- elemental ruthenium (space group P6_3/mmc), randomly placed Ge atoms on Ru sites, defect-to-lattice-site ratio 12.0:100, frozen ions, orientationally averaged: r2SCAN + Kubo-Greenwood on PBEsol geometries residual resistivity 78.3 μΩ cm, residual resistivity per defect concentration 6.5 μΩ cm per % of sites
- scandium trialuminide (space group Pm-3m), randomly placed Mo atoms on Sc sites, mean over directions with stationary atoms, defect-to-lattice-site ratio 5.8:100, or 23% of the scandium positions: r2SCAN + Kubo-Greenwood on PBEsol geometries residual resistivity 83.6 μΩ cm, residual resistivity per defect concentration 14 μΩ cm per % of sites